{"formula": "HfZrMoZn (1 1 0)", "sg": "F-43m", "case": "film thickness 9.3 Å", "xc": "GGA-PBEsol", "surface energy σ [J m-2]": 1.97}